Computed values

α-cristobalite SiO2(101) surface with 4.9 NH2/nm², band of the symmetric N-H stretch of NH2 bonded to Si (2 modes per cell) at the reacting site after the step N-H* + HfCl4 → N-HfCl3* + HCl, 1.6 nm² per periodic cell
functional: HSE06-D3(BJ)
remark: one of several forms of this termination; the product may have lower forms
mean internuclear distance r of the bonds taking part in the stretch: 1.012 angstrom